First-principles data

Crystal, Space group, Case, Method, Remark, Result
Zn₂VN₃, Cmc2₁, "N vacancy (Vac_N), site 8b at 0.15 0.18 0.39", HSE, -, transition level above valence band (0/-1) 1.93 eV; transition level below conduction band (0/-1) 0.42 eV
Mn₃Pd₁₂Sn, P4/mmm, -, r2SCAN + SOC, -, magnetic anisotropy constant -0.20 MJ/m³; magnetic anisotropy energy -0.10 meV per magnetic atom
WNi₈Ir₂, P1̄, 193Ir Mössbauer spectrum, r²SCAN, -, quadrupole splitting (Ir) 0.34 mm/s; field gradient Vzz (Ir) 2.00 ×10²¹ V/m²; field gradient's asymmetry (Ir) 0.83
Ta₂Ru₃Sn, Pmmm, -, r²SCAN, -, nearest neighbours (Ta–Ru) 2.72 Å; nearest neighbours (Ru–Sn) 2.79 Å
IrPt₃, R3̄m, -, r²SCAN, -, field gradient Vzz (Ir) 1.73 ×10²¹ V/m²; field gradient's asymmetry (Ir) 0.00; quadrupole coupling size (Ir) 34.0 MHz; highest NQR line (Ir) 17.0 MHz
La₂TiAu₃Ge₄, P4̄m2, -, r²SCAN, -, spin wave stiffness 313 meV Å²; exchange stiffness 0.67 pJ/m
BiITe/WSi₂N₄ heterobilayer, -, -, r2SCAN+rVV10 with HSE06 band edges, -, electron barrier from the lower sheet into the upper -1.754 eV
BiRhSe, P2₁3, "Cl at the Se position (Cl_Se), in the growth that favours it most", r2SCAN with HSE06 band edges, further charges may be stable, formation energy with Fermi level at valence band top (charge +1) 0.16 eV
SrBi2FeO6, R3, -, r2SCAN+U, -, spin polarisation at Fermi level -93 %
Bi4Te5Se, C2/m, -, r2SCAN+rVV10, -, states at Fermi level with spin-orbit coupling 0.19 per eV per atom
Hf3GeO8, P-43m, "Nb on Hf's site, in the growth that favours it most", r2SCAN with HSE06 band edges, -, formation energy with Fermi level at valence band top (charge +1) -3.00 eV; formation energy with Fermi level at valence band top (charge 0) 0.43 eV; formation energy with Fermi level at valence band top (charge -1) 5.58 eV
Ca₃IrGa₃, C2/m, 193Ir Mössbauer spectrum, r²SCAN, -, quadrupole splitting (Ir) 1.39 mm/s; field gradient Vzz (Ir) 8.27 ×10²¹ V/m²; field gradient's asymmetry (Ir) 0.75
Ti₂Ta₈Ir, C2/m, -, r²SCAN, -, field gradient Vzz (Ir) 3.67 ×10²¹ V/m²; field gradient's asymmetry (Ir) 0.25
alpha-GeTe, -, -, HSE06 + SOC, -, undoped Seebeck coefficient (300 K) -88 μV/K; undoped Seebeck coefficient (600 K) -9 μV/K; undoped Seebeck coefficient (900 K) -13 μV/K
Fr2NaAmI6, Fm-3m, -, r2SCAN+rVV10 shifted to the HSE06 gap, -, onset of direct absorption at 10 per μm 5.10 eV
CoAsS, Pmn21, F on S's site, HSE, further charges may be stable, transition level above valence band (+1/0) 0.04 eV; transition level below conduction band (+1/0) 0.78 eV
Ag₂MnGeTe₄, Pmn2₁, -, r2SCAN+rVV10 shifted to the HSE06 gap, -, onset of direct absorption at 10 per μm 1.96 eV
NaLiCoCl4, C2, -, r2SCAN+U+rVV10, -, hole mass (along b) 4.0 m_e; hole mass (at 6° from a) 6.5 m_e; hole mass (at 6° from the normal to the ab plane) 20 m_e
GaP channel with an a-Sr₀.₉Nb₀.₁O₁.₁₅ dielectric, -, -, r²SCAN, a learned potential made the glass; this method failed its lab check, insulator density 4.335 g/cm³; insulator's optical permittivity 3.339
Pt2B, P63/mmc, -, PBE0, -, energy of formation -0.25 eV per atom
La2Au6Ga, P-3m1, 197Au Mössbauer spectrum, r²SCAN, -, quadrupole splitting (Au) -1.02 mm/s; field gradient Vzz (Au) -9.08 ×10²¹ V/m²; field gradient's asymmetry (Au) 0.59
PtAuSbO₆, C2/c, -, r²SCAN, -, elastic constant (C11) 239 GPa; elastic constant (C12) 112 GPa; elastic constant (C13) 95.3 GPa; elastic constant (C22) 307 GPa; elastic constant (C23) 99.9 GPa; elastic constant (C33) 185 GPa
CaCN2, R-3m, "Mn on Ca's site, in the growth that favours it most", r2SCAN with HSE06 band edges, -, formation energy with Fermi level at valence band top (charge +2) -0.30 eV; formation energy with Fermi level at valence band top (charge +1) 0.18 eV; formation energy with Fermi level at valence band top (charge 0) 1.31 eV
LaTe₂, Pma2, -, r2SCAN + SOC, "The undoped crystal's own electrons and holes change the coefficient by 10 μV/K or more up to 10²⁰ per cm³ at 300 K, up to 10²⁰ at 600 K and up to 10²⁰ at 900 K, and the second set's often at heavier doping and lower temperature too. Those values hang on the overlap, and on giving electrons and holes the same relaxation time. r2SCAN can close a real gap. HSE06 gives these bands no gap", "undoped Seebeck coefficient (b, 600 K) 37 μV/K; undoped Seebeck coefficient (b, 900 K) 33 μV/K"